According to r²SCAN+rVV10, TiO₂ in the rutile structure ((001)-oriented film under +1% biaxial strain, space group I212121, axes of the ideal rutile cell with a ≤ b) (remark: this method missed its lab check; its symmetry isn't settled; r2SCAN+rVV10 missed a lab check of how strain shifts anatase's soft mode; undoped rutile TiO2 comes out much too soft) has a soft-mode frequency along a of 95 cm-1, a soft-mode frequency along b of 95 cm-1, a soft-mode frequency along c of 108 cm-1, a soft-mode share of the ionic permittivity along a of 0.12, a soft-mode share of the ionic permittivity along b of 0.12 and a soft-mode share of the ionic permittivity along c of 0.99.

According to r²SCAN-D4//ωB97X-D3(BJ), the gas-phase dissociative electron attachment e⁻ + Ir(Me-amd)(CO)2 → Ir(Me-amd)(CO)⁻ (rearranged) + CO (Me-amd: N,N'-dimethylacetamidinato) (remark: not checked against measurements) has a thermochemical threshold energy at 0 K of 1.80 eV.